Simulation summary

r2SCAN+rVV10 with HSE06 band edges run on C2/m NbAs2(20-1) on P63/mmc InGaO3(10-12) (remark: this method failed a lab check: a barrier's change between two metals on one substrate) finished: electron barrier = -0.07 eV, hole barrier = 3.37 eV
r2SCAN with HSE06 band edges run on W3Ba/amorphous HfO2 gate stack (remark: a learned potential made the glass; doubtful) finished: hole barrier = 4.654 eV
DFT-r2SCAN run on Ta3Au deposited on O-terminated diamond (001) finished: interface energy = -4.04 J/m²
r2SCAN+rVV10 run on Mg (0001)/CrB-type VB (101) interface finished: work of separation = 2.30 J/m², work of adhesion (at most twice the metal's surface energy) = 1.33 J/m², contact angle = 0 degrees, spacing = 1.84 Å
r2SCAN+rVV10 run on rhombohedral Ba3As2O8 (01-15) covered by orthorhombic KAuO2 (001) finished: work of separation = 0.21 J/m², shortest distance across = 2.96 Å, interface dipole = -0.25 eV
DFT-r2SCAN run on YRh deposited on AlSb (001) finished: interface energy = 0.11 J/m²
r2SCAN+rVV10 run on rhombohedral Bi2Te3 (0001) covered by bcc Ra (111) (remark: this method failed a lab check: work of separation) finished: work of separation = 2.36 J/m²
r2SCAN with hybrid band edges run on amorphous Hf0.6Mg0.4O1.6 on Si (remark: a learned potential made the glass; this method failed its lab check) finished: electron barrier = 1.627 eV, hole barrier = 3.495 eV